DFT results

crystal  symmetry  system  method  closest H-Mo contact [Å]
cubic Mo  #229  interstitial H paired with Cl substituting for Mo, 108-site supercell, pair distance 2.17 Å, no shared host neighbors, H coordinated to 3 Mo  r²SCAN  1.84